Computed values

Within r2SCAN meta-GGA, Be2Zn2Se3S in #31 is found to have a theoretical band gap of 3.17 eV.